Simulation summary

compound, symmetry, system, theory, mean isomer shift against InSb [mm/s]
Sr2Rh4InSb3, P-4m2, 121Sb Mössbauer parameters, r²SCAN, 1.80